Computed values

Cr7V (I4/mmm) / DFT-PBEsol / density of states within about 0.2 eV of the Fermi level: 0.599 states/eV per atom / shear modulus (Hill average): 126.0 GPa / Young's modulus (Hill average): 327.5 GPa / elastic constant C11: 429.7 GPa / elastic constant C12: 241.0 GPa / elastic constant C13: 147.6 GPa
AgCu2Ru, (11-20) thin film, ~8 Å thick, outermost Ag replaced by Pt / DFT (LDA) / density of states within about 0.2 eV of the Fermi level: 0.826 states/eV per atom
Al2NiPd3Zr2(11-20) slab (P3m1), slab thickness = 10.5 Å / SOGGA / density of states within about 0.2 eV of the Fermi level: 0.680 states/eV per atom
Au4Sc5Zr(110) slab (P4/mmm), slab thickness = 4.7 Å / DFT-PBEsol / density of states within about 0.2 eV of the Fermi level: 1.093 states/eV per atom
Al4CaNi2Sc(010) slab (Amm2), slab thickness = 8.0 Å / DFT-HSE06 / density of states within about 0.2 eV of the Fermi level: 0.480 states/eV per atom
Ba2LuO6W (Fm-3m) / DFT-HSE06 / density of states within about 0.2 eV of the Fermi level: 0.264 states/eV per atom
rhenium(VI) oxide(10-10) slab (P6/mmm), slab thickness = 15.4 Å / DFT-HSE06 / density of states within about 0.2 eV of the Fermi level: 0.176 states/eV per atom
CoIrSiTi(110) slab (F-43m), slab thickness = 4.2 Å / r²SCAN+SOC (remark: not the ground state) / density of states within about 0.2 eV of the Fermi level: 0.596 states/eV per atom / largest spin moment on one atom: 1.231 μB / largest orbital moment on one atom, in size: 0.044 μB
Hf2ZnC (R-3m), (11-20) surface, 9.7 Å film / DFT-PBEsol / density of states within about 0.2 eV of the Fermi level: 0.668 states/eV per atom
HfNbSi6Ti (Imm2) / r²SCAN+SOC / density of states within about 0.2 eV of the Fermi level: 0.494 states/eV per atom
SnGe3C2 (P3m1), (11-20) surface, 5.4 Å film / DFT-PBEsol / density of states within about 0.2 eV of the Fermi level: 0.261 states/eV per atom
AgCa2 (P-62m) / GAM (remark: doubtful) / density of states within about 0.2 eV of the Fermi level: 0.657 states/eV per atom
As2CrSc (R-3m) / LDA+SOC / density of states within about 0.2 eV of the Fermi level: 0.284 states/eV per atom / largest spin moment on one atom: 2.672 μB / largest orbital moment on one atom, in size: 0.002 μB
Pd2AuSn4 (R-3m), (10-11) surface, 3.7 Å film / optB88-vdW / density of states within about 0.2 eV of the Fermi level: 0.705 states/eV per atom
Al2CuIr(110) slab (Cmme), slab thickness = 4.3 Å / rev-vdW-DF2 / density of states within about 0.2 eV of the Fermi level: 0.571 states/eV per atom
ordered Ti2Ge0.5Si0.5(101) slab (P4/mcc), slab thickness = 3.9 Å / DFT-HSE06 / density of states within about 0.2 eV of the Fermi level: 0.589 states/eV per atom
Rh4Co (R-3m) / r²SCAN+rVV10 / density of states within about 0.2 eV of the Fermi level: 1.223 states/eV per atom / spin polarisation near the Fermi level: -12.64 % / largest spin moment on one atom: 2.153 μB
Ge2NbTi2(100) slab (P4/mbm), slab thickness = 10.2 Å / HSEsol / density of states within about 0.2 eV of the Fermi level: 0.560 states/eV per atom
ordered In0.75Al0.25P(11-20) slab (R-3m), slab thickness = 9.5 Å / DFT-r2SCAN / density of states within about 0.2 eV of the Fermi level: 0.269 states/eV per atom
Fe3NiPt2(100) slab (C2/m), slab thickness = 6.4 Å / DFT-r2SCAN / density of states within about 0.2 eV of the Fermi level: 0.689 states/eV per atom / spin polarisation near the Fermi level: -54.81 % / largest spin moment on one atom: 3.242 μB
LaSnO (P4/nmm), (100) surface, 10.1 Å film / DFT-PBEsol (remark: doubtful) / density of states within about 0.2 eV of the Fermi level: 0.239 states/eV per atom
GeMoSi(100) slab (P4/nmm), slab thickness = 13.6 Å / DFT-r2SCAN / density of states within about 0.2 eV of the Fermi level: 0.225 states/eV per atom
AgAuCaSr, (110) thin film, ~8 Å thick, outermost Ag replaced by Cu / MS-PBEl / density of states within about 0.2 eV of the Fermi level: 0.642 states/eV per atom
CO5Ti4(100) slab (C2/m), slab thickness = 18.3 Å / HISS / density of states within about 0.2 eV of the Fermi level: 0.153 states/eV per atom
BaMg2Ge2, (100) film, about 9 Å thick, with Cd for the outermost Mg / DFT-r2SCAN / density of states within about 0.2 eV of the Fermi level: 0.359 states/eV per atom
D019 Fe3Ga(10-10) slab, slab thickness = 13.2 Å / DFT-HSE06 / density of states within about 0.2 eV of the Fermi level: 0.317 states/eV per atom / spin polarisation near the Fermi level: -24.40 % / largest spin moment on one atom: 3.048 μB
NbRuCu (I4mm), (110) surface, 6.8 Å film / DFT-PBEsol / density of states within about 0.2 eV of the Fermi level: 0.829 states/eV per atom
C3N2Zr8(110) slab (C2/m), slab thickness = 5.6 Å / DFT-PBEsol / density of states within about 0.2 eV of the Fermi level: 1.024 states/eV per atom
LaNi2Si2(100) slab (P4/nmm), slab thickness = 6.1 Å / r²SCAN+rVV10 / density of states within about 0.2 eV of the Fermi level: 0.615 states/eV per atom
Pt3Ru, (110) thin film, ~10 Å slab cut parallel to {100} of the cubic parent structure, with Ni occupying the outermost Pt sites / DFT-r2SCAN (remark: doubtful) / density of states within about 0.2 eV of the Fermi level: 1.084 states/eV per atom / spin polarisation near the Fermi level: -16.70 % / largest spin moment on one atom: 1.993 μB
PtTe (P42/mmc), (101) surface, 3.4 Å film / HISS (remark: doubtful) / density of states within about 0.2 eV of the Fermi level: 0.224 states/eV per atom
IOPu (P4/nmm), free-standing 2D crystal, 1 monolayer / DFT (LDA) (remark: doubtful) / density of states within about 0.2 eV of the Fermi level: 2.078 states/eV per atom / spin polarisation near the Fermi level: 100 %